First-principles data

WC predicts that GaN₂Sc (R3̄m) has a harmonic average of the effective mass of holes over crystal directions of 0.639 m_e.
PBE+U predicts that CuSbOSe (R3m) has a harmonic average of the effective mass of holes over crystal directions of 0.414 m_e.
DFT (PBEsol) predicts that AsGe₂P₃Zn₂ (C2) (at 6 GPa) has a harmonic average of the effective mass of holes over crystal directions of 0.191 m_e.
DFT (r2SCAN) gives YNbO4 (P21) a harmonic average of the effective mass of holes over crystal directions of 1.774 m_e.
PBE+D3(BJ) gives Bi3SbTe6 (R3m) (-1% biaxial strain in the (001) plane) (remark: doubtful: the gap is so narrow that the bands may be inverted) a harmonic average of the effective mass of holes over crystal directions of 0.054 m_e.
DFT (PBE) gives CuMnRbS₂ (I4̄m2) (-1.5% biaxial strain in the (001) plane) (remark: doubtful) a harmonic average of the effective mass of holes over crystal directions of 0.661 m_e.
DFT (PBEsol) predicts that Al₂LaO₆Y (I4̄2m) (-1.5% uniaxial strain along [001]) (remark: doubtful) has a harmonic average of the effective mass of holes over crystal directions of 1.157 m_e.
DFT (PBEsol) predicts that Al₄AsP₃ (R3m) has a harmonic average of the effective mass of holes over crystal directions of 0.327 m_e.
DFT (PBEsol) gives CdZn3S4 (P3m1) a harmonic average of the effective mass of holes over crystal directions of 0.468 m_e.
PBE+D3(BJ) gives Cl₈HfZr (P2) (+0.75% biaxial strain in the (001) plane) (remark: doubtful) a harmonic average of the effective mass of holes over crystal directions of 2.103 m_e.
DFT (r2SCAN) gives KBiHf2O6 (Pmm2) (remark: doubtful) a harmonic average of the effective mass of holes over crystal directions of 1.740 m_e.
rVV10 predicts that GeO₂Sn (Cmc2₁) has a harmonic average of the effective mass of holes over crystal directions of 1.134 m_e.
LAK gives B₄N₇Sb₃ (Cm) (at 2 GPa) (remark: doubtful) a harmonic average of the effective mass of holes over crystal directions of 0.886 m_e.
PBE+D3(BJ) predicts that Sb4S3Se3 (Pm) (+2.4% biaxial strain in the (001) plane, other dimensions held) has a harmonic average of the effective mass of holes over crystal directions of 0.632 m_e, a strain energy of 8.453 meV per atom and a mean in-plane stress σ∥ (positive = tensile) of 2.155 GPa.
Experiment gives unstrained TiO2 (anatase, I41/amd) a hole mass of 0.8 m_e. AM05 predicts that titanium(IV) oxide(B) (C2/m) (+2.4% biaxial strain in the (001) plane) (remark: doubtful) has a harmonic average of the effective mass of holes over crystal directions of 4.180 m_e.
DFT (LDA) predicts that PbGeO2 (P4/nmm) has a harmonic average of the effective mass of holes over crystal directions of 1.792 m_e.
PBE+D3(BJ) predicts that ClPSi (P1) (remark: doubtful: it relaxed to a cell whose proportions differ from the given one's by over 8%) has a harmonic average of the effective mass of holes over crystal directions of 0.359 m_e.
SCAN predicts that Ga₂SeTe (P6̄m2) (P-6m2 order with 5% unlike pairs) has a harmonic average of the effective mass of holes over crystal directions of 0.181 m_e.
DFT (LDA) gives PbAl2ZrO6 (P4/mmm) (remark: doubtful) a harmonic average of the effective mass of holes over crystal directions of 0.461 m_e.
DFT (LDA) predicts that caesium bromide (CsBr) (Fm3̄m) (on the lattice of CsCl) has a harmonic average of the effective mass of holes over crystal directions of 1.065 m_e.
DFT (PBE) gives CdMgS₃Zn (P3m1) a harmonic average of the effective mass of holes over crystal directions of 0.468 m_e.
PBE+D3(BJ) predicts that SnPt2S6 (P-31m) (+1% biaxial strain in the (0001) plane) has a harmonic average of the effective mass of holes over crystal directions of 0.700 m_e, a strain energy of 2.215 meV per atom and a mean in-plane stress σ∥ (positive = tensile) of 1.782 GPa.
DFT (PBEsol) gives MgV2O6 (C2/m) (at 2 GPa) a harmonic average of the effective mass of holes over crystal directions of 1.841 m_e.
TPSS gives Ba₃O₉PbSnZr (Amm2) a harmonic average of the effective mass of holes over crystal directions of 1.232 m_e.
DFT (PBE) gives Ge3SiO8 (Cmmm) (+1.5% biaxial strain in the (001) plane) a harmonic average of the effective mass of holes over crystal directions of 1.397 m_e, a strain energy of 4.157 meV per atom and a mean in-plane stress σ∥ (positive = tensile) of 4.864 GPa.
DFT (r2SCAN) predicts that PbSi₉ (I4̄) (+1.8% shear strain between [110] and [001]) has a harmonic average of the effective mass of holes over crystal directions of 0.208 m_e, a strain energy of 1.593 meV per atom and a σ_shear of 1.314 GPa.
DFT (PBEsol) gives Li5PS4Cl2 (Amm2) (+0.5% biaxial strain in the (001) plane) a harmonic average of the effective mass of holes over crystal directions of 1.411 m_e, a strain energy of 0.155 meV per atom and a mean in-plane stress σ∥ (positive = tensile) of 0.331 GPa.
RPBE predicts that SrCaTiO4 (I4mm) (-3% biaxial strain in the (001) plane) has a harmonic average of the effective mass of holes over crystal directions of 1.436 m_e.
DFT (PBEsol) predicts that barium calcium tungsten oxide (Ba₂CaWO₆) (I4/m) (-4.5% biaxial strain in the (110) plane) (remark: doubtful) has a harmonic average of the effective mass of holes over crystal directions of 2.726 m_e.
DFT (PBE) gives CO₄Si (P6₃) a harmonic average of the effective mass of holes over crystal directions of 1.583 m_e.
mBJ predicts that HfO₉Sn₂Sr₃ (P4/mmm) (on the lattice of Sr3HfTi2O9) has a harmonic average of the effective mass of holes over crystal directions of 1.843 m_e.
DFT (r2SCAN) gives AlO₃Y (P3m1) (at 4.5 GPa) a harmonic average of the effective mass of holes over crystal directions of 1.289 m_e.